First-principles data

At the hybrid DFT (HSE06) level, S on As's site in Sr4As2O (I4/mmm) shows a transition level ε(0/+) measured from the VBM of 1.83 eV and a transition level ε(0/+) measured down from the CBM of 0.00 eV.
At the DFT (r2SCAN) level, the (111) face of LuCu₅ (F4̄3m) (terminated by Cu over Cu and Lu and, on the other side, terminated by 3 Cu over Lu) shows an average surface formation energy of 1.57 J m-2 and a mean surface stress (fxx + fyy)/2 (tension positive) of 0.4 N/m.
According to r²SCAN+rVV10 with HSE06 band edges, interstitial H in K2ThSeS2 (C2/m) has a transition level ε(-/+) measured from the VBM of 2.09 eV and a transition level ε(-/+) measured down from the CBM of 1.57 eV.
At the DFT (r2SCAN) level, V_S (q = 0) in BaAgSF (P4/nmm) (S-rich) shows an unrelaxed defect formation energy of 3.00 eV and a net moment change of 0.0 μ_B.
At the hybrid DFT (HSE06) level, V_O in rhombohedral perovskite lanthanum gallate shows a transition level ε(+/2+) measured from the VBM of 3.44 eV, a transition level ε(+/2+) measured down from the CBM of 2.03 eV, a transition level ε(0/+) measured from the VBM of 3.45 eV, a transition level ε(0/+) measured down from the CBM of 2.02 eV, a transition level ε(2-/0) measured from the VBM of 5.03 eV and a transition level ε(2-/0) measured down from the CBM of 0.44 eV.
At the hybrid DFT (HSE06) level, a randomly substituted solid solution of LaGa₀.₆₂₅Cu₀.₃₇₅O₃ (R3̄c) (remark: The cell didn't keep the structure that is given, since the atoms of one kind of site moved 0.19 Å together, so its values are those of a distorted form) shows a calculated band gap of 2.01 eV.
At the r²SCAN+U level, FeNbF₆ (P1̄) shows an energy above the hull (EAH) of 2 meV/atom and a density of 3.82 g/cm3.
According to hybrid DFT (HSE06), the (110) surface of GaAl3N4 (P-43m) (ending in GaAlN2 over Al2N2, from the bulk band edges) has a CBM depth below vacuum of 2.23 eV.
According to DFT (r2SCAN), the (010) surface of YAgW2O8 (C2/m) (ending in Y over 2 O and W) has an E − E_VBM of occupied surface states of 0.21 eV, a bulk CBM minus lowest unoccupied surface-state energy of 0.17 eV and a tensile surface stress τ averaged over in-plane directions of -0.1 N/m.
According to r²SCAN with HSE06 band edges, Hᵢ in K₂MgH₄ (I4/mmm) has an E_ZPL (hole capture, initial charge -1) of 2.53 eV, a dFC (hole capture, initial charge state -1) of 1.41 eV, a free-to-bound emission peak (radiative hole capture, initial q = -1) of 1.12 eV and a spectral width of the emission at T = 300 K (h⁺ capture, initial q = -1) of 0.73 eV.
At the DFT (r2SCAN) level, V_Ni (q = 0) in NiZnSn (F4̄3m) (Ni-rich) shows an unrelaxed defect formation energy of 0.82 eV and a net moment change of 0.0 μ_B.
At the DFT (r2SCAN) level, a C_N-V_N pair in AlN (aluminum nitride) shows an Eb (isolated defects minus complex) for (C_N-V_N) (q = +3) formed from C_N (q = 0) + V_N (q = +3) of 0.42 eV, an Eb (isolated defects minus complex) for (C_N-V_N) (q = +2) formed from C_N (q = 0) + V_N (q = +2) of 0.92 eV, an Eb (isolated defects minus complex) for (C_N-V_N) (q = +1) formed from C_N (q = 0) + V_N (q = +1) of 0.56 eV, an Eb (isolated defects minus complex) for (C_N-V_N) (q = 0) formed from C_N (q = -1) + V_N (q = +1) of 0.78 eV, an Eb (isolated defects minus complex) for (C_N-V_N) (q = -1) formed from C_N (q = -1) + V_N (q = 0) of 0.33 eV and an Eb (isolated defects minus complex) for (C_N-V_N) (q = -2) formed from C_N (q = -1) + V_N (q = -1) of -0.10 eV.